According to a mean-field microkinetic model on rev-vdW-DF2 (worse than guessing on published processes), cobalt thermal ALD on the Co(0001) surface by alternating Co(CH₂CHCH₂)(CO)₃ and CH₃OH pulses (doses: 10 Pa for 2 s then 100 Pa for 10 s, with 5 s purges) (remark: this model missed its lab check; may miss an oxide, with no Hubbard U; the model has no sink for the precursor's carbon, so any that stays limits growth; saturation is unsure, as dense layers rebuild the surface; no growth of Co, with solid C favoured; that may be false, as this functional puts deposition too far uphill) has a net growth per cycle of cobalt at a deposition temperature of 100 °C of 0.00 atoms/nm², a net growth per cycle of cobalt at a deposition temperature of 200 °C of 0.00 atoms/nm², a net growth per cycle of cobalt at a deposition temperature of 300 °C of 0.00 atoms/nm² and a net growth per cycle of cobalt at a deposition temperature of 400 °C of 0.00 atoms/nm².
At the level of a mean-field microkinetic model on rev-vdW-DF2 (worse than guessing on published processes), the Co(acac)2/purge/SiH₄/purge thermal ALD cycle for CoSi on CoSi(100) (Co/Si termination) (doses: 10 Pa for 2 s then 100 Pa for 10 s, with 5 s purges, acac: acetylacetonate) (remark: this model missed its lab check; growth from the precursor alone may be false; the model has no sink for the precursor's carbon, so any that stays limits growth; no growth of CoSi, with solid SiO2 favoured; that may be false, as this functional puts deposition too far uphill) shows a net growth per cycle of cobalt at a deposition temperature of 100 °C of 0.0057 atoms/nm², a net growth per cycle of silicon at a deposition temperature of 100 °C of 0.011 atoms/nm², a net growth per cycle of cobalt at a deposition temperature of 300 °C of 0.00 atoms/nm² and a net growth per cycle of silicon at a deposition temperature of 300 °C of 0.0073 atoms/nm².